r2SCAN+rVV10 on r2SCAN geometries predicts that cobalt interstitial in amorphous Zr2Al2O7 (cell average, taking the minimum-energy configuration from each cell) (remark: not checked against measurements; a learned potential made the glass; charge or spin leaves the guest in some cells) has a (+/0) CTL above the VBM of 3.52 eV and a (0/−) CTL above the VBM of 3.58 eV.